{"compound": "adsorbate-free W(110)", "system": "surface W atom (bonded to 10 W, and to C of the adsorbate; level with the adsorbate-free surface's top heavy atom; one of 2 alike) beside intact adsorbed benzene, at a coverage of 0.88/nm²", "method": "r²SCAN on r²SCAN+rVV10 geometries", "net Bader charge of the tungsten atom in the ground state [e]": 0.13, "Q_Bader of W (final state, incl. core-hole charge) [e]": -0.47, "range of initial-state W 4f7/2 core-level shifts among like atoms (max − min) [eV]": 0.14}